formula	space group	theory	result
orthorhombic Cd<sub>3</sub>MnTe<sub>4</sub>	Pnma, No. 62	r2SCAN+rVV10	average volume per atom 33.8 Å³ per atom
tetragonal silica	P-42<sub>1</sub>m, No. 113	DFT-r2SCAN	net magnetic moment μ 0.00 μB/atom
rhombohedral LiNbTeO<sub>6</sub>	R3, No. 146	DFT-r2SCAN	calculated direct gap E<sub>g</sub>^dir 3.23 eV
K3NaO2	R-3m	DFT-HSE06	average volume per atom 20.0 Å³ per atom